DFT results

hexagonal Ta2N in P-31m, germanium replacing tantalum, 1 out of 18 by DFT-PBEsol -> density of states within about 0.4 eV of the Fermi level 0.354 states/eV per atom
Pt2SnSTe5 in Cm by MS1 -> density of states within about 0.4 eV of the Fermi level 0.290 states/eV per atom
Ag3Mg4Ge in R-3m by OFR2 -> density of states within about 0.4 eV of the Fermi level 0.281 states/eV per atom
2H-TaSe2, antimony replacing selenium, 25% Sb substitution by DFT-r2SCAN -> density of states within about 0.4 eV of the Fermi level 0.574 states/eV per atom
Ga2NiRh4Mn in P4/mmm by DFT-PBEsol -> density of states within about 0.4 eV of the Fermi level 0.814 states/eV per atom, spin polarisation near the Fermi level -0.72 %, largest spin moment on one atom 3.484 μB
Zr2Si in I4/mcm, sodium replacing silicon, 25% Na substitution by PBEsol+SOC -> density of states within about 0.4 eV of the Fermi level 0.790 states/eV per atom
alpha-WP2, aluminum replacing tungsten, 1 out of 12 by rev-vdW-DF2 -> density of states within about 0.4 eV of the Fermi level 0.323 states/eV per atom
Ga2Mo2C in P63/mmc, aluminum replacing molybdenum, 1 out of 16 by DFT-PBEsol -> density of states within about 0.4 eV of the Fermi level 0.414 states/eV per atom
Co5Se8 in I-4m2, neutral Co vacancy (6-fold site), 26-atom cell by mBEEF -> density of states within about 0.4 eV of the Fermi level 0.459 states/eV per atom
Sn3InLa12 in P4/mmm, neutral interstitial oxygen, 32-atom simulation cell by DFT-PBEsol -> density of states within about 0.4 eV of the Fermi level 1.141 states/eV per atom
Ga5NiU in P4/mmm, neutral nickel antisite on the gallium site (12-fold site), 28-atom simulation cell by DFT-PBEsol (remark: not the ground state) -> density of states within about 0.4 eV of the Fermi level 1.007 states/eV per atom, spin polarisation near the Fermi level 34.64 %, largest spin moment on one atom 0.899 μB
Al2Ag3Au3 in P-62m by DFT-HSE06 -> density of states within about 0.4 eV of the Fermi level 0.183 states/eV per atom